Ge4MoTi (space group Pmn2_1, No. 31)
functional: r2SCAN
avg. distance from Mo to its 9 NNs: 2.689 angstrom